DFT results

| Formula | Space group | Case | Functional | Quadrupolar coupling constant χ of oxygen-17 [MHz] | net unpaired spin inside the atomic Voronoi polyhedron [electrons] |
|---|---|---|---|---|---|
| quartz (SiO2) | P3_221 | N_i defect, charge 0, spin 1/2, about C1 symmetry, nucleus: O with 1 N at 1.31 Å, part of the defect and with the most spin | r2SCAN on HSE06 geometries | 15.1 | 0.559 |